First-principles data

1. WMoN2 [P-3m1, No. 164], +4.5% [0001]/[1-100] shear strain: PW91 density of states N(E) averaged over approximately EF ± 0.2 eV 0.460 states/eV per atom, mean carrier speed at the Fermi energy 7.008 10⁵ m/s
2. Li3PS4 [I-42m, No. 121], -2% uniaxial strain parallel to [110]: RPBE+D3 strain energy 0.658 meV atom⁻¹, σ (uniaxial, tension positive) -0.514 GPa
3. Ga3AlP3As [Amm2, No. 38], +1.2% uniaxial strain parallel to [100]: PBE strain energy 1.171 meV atom⁻¹, σ (uniaxial, tension positive) 1.438 GPa
4. NiMn2SnO6 [R3, No. 146]: WC magnetic moment 0.60 μ_B/atom
5. A15 Nb3Al [Pm-3n]: CHGNet 0.3.0 (machine-learned potential) volume per atom 17.7 Å³/atom
6. Al5BN6 [R3, No. 146], +2.4% uniaxial strain parallel to [0001]: GLLB-SC calculated electronic band gap 6.60 eV
7. TiHfCN [R-3m, No. 166], -1% uniaxial strain parallel to [11-20]: PBE density of states N(E) averaged over approximately EF ± 0.2 eV 0.308 states/eV per atom
8. beta-GaAlO3: WC (remark: doubtful: it includes the strain energy of another functional's geometry) formation enthalpy -2.45 eV atom⁻¹
9. Rb3Cl2I [P-6m2]: LDA lowest optical-branch frequency at the BZ center (negative for an imaginary mode) 46.07 cm-1, relative permittivity εr (electronic contribution, averaged over directions) 2.759
10. CdMgSn2O6 [R3, No. 146]: PBE calculated minimum direct band gap 1.738 eV
11. Sb3Al3PAs5 [P3m1]: LDA volume per atom 26.3 Å³/atom
12. CsVRe2O8 [P-3m1]: PBE+U magnetic moment 0.17 μ_B/atom
13. Mg2Cd2Se3Te [Cm]: HSE06@PBE calculated minimum direct band gap 1.732 eV
14. Ga2Al2Sb3As [Fmm2, No. 42]: PBEsol calculated electronic band gap 0.28 eV
15. TaNb2N3 [Pmn21], +1.6% biaxial strain in the (001) plane: PBE volume per atom 11.2 Å³/atom
16. HfZr2O6 [C2, No. 5], +2.4% strain along [100], no Poisson relaxation: PET-OMat-S (machine-learned potential) strain energy 3.527 meV atom⁻¹, σ (uniaxial, tension positive) 1.950 GPa
17. CsW2N6 [Fd-3m, No. 227], 7.5 GPa: PBE volume per atom 15.9 Å³/atom
18. MgInAlO4 [R3m, No. 160]: r2SCAN lowest optical-branch frequency at the BZ center (negative for an imaginary mode) 124.2 cm-1
19. Cs2Ge2Cl3Br3 [P-4m2, No. 115]: PBE formation enthalpy -1.26 eV atom⁻¹
20. W2Mo2S3Se5 [P3m1], at 4 GPa: HSE06@PBE calculated electronic band gap 0.84 eV
21. rock-salt InSe [Fm-3m, No. 225]: PBEsol+SOC density of states N(E) averaged over approximately EF ± 0.2 eV 0.482 states/eV per atom
22. GeHf2N4 [P21/m, No. 11]: HSE06@PBE calculated electronic band gap 2.80 eV
23. LiTi3O4 [Cmmm], at 15 GPa: LDA density of states N(E) averaged over approximately EF ± 0.2 eV 0.396 states/eV per atom
24. TmNi9Sn2 [P4/mbm]: PBE formation enthalpy -0.24 eV atom⁻¹
25. K2ClBr [R-3m, No. 166], biaxial ε∥ = -0.8%, (0001) plane: PBE lattice constant a 4.582 Å, c lattice constant 22.86 Å, density ρ 2.320 g cm⁻³, avg. NN distance rNN 3.235 Å, minimum first-shell distance around Br 3.312 Å, maximum first-shell Br–neighbour separation r_max 3.312 Å
26. ScBi2AlO6 [R3, No. 146], biaxial ε∥ = +1%, (0001) plane: PBE (remark: doubtful) reciprocal of the direction-averaged inverse hole effective mass 2.055 mₑ
27. Cs2AgYCl6 [Fm-3m, No. 225], biaxial ε∥ = +2%, (001) plane: LDA strain energy 4.061 meV atom⁻¹, mean biaxial stress (tension positive) 1.081 GPa
28. W3MoS8 [Imm2, No. 44], biaxial ε∥ = -3%, (010) plane: GFN1-xTB (tight binding) reciprocal of the direction-averaged inverse hole effective mass 1.113 mₑ
29. NaLiTa2O4 [P-3m1, No. 164]: LDA (remark: doubtful: it includes the strain energy of another functional's geometry) formation enthalpy -2.65 eV atom⁻¹
30. ZrTiN2I2 [Pmm2, No. 25]: PBE+D3(BJ) maximum first-shell I–neighbour separation r_max 3.130 Å
31. AlB2N3 [Cm, No. 8]: PBE minimum first-shell distance around B 1.480 Å, maximum first-shell B–neighbour separation r_max 1.490 Å
32. VWN2 [Pmm2], +0.8% biaxial strain in the (001) plane: SevenNet-l3i5 (machine-learned potential) volume per atom 9.8 Å³/atom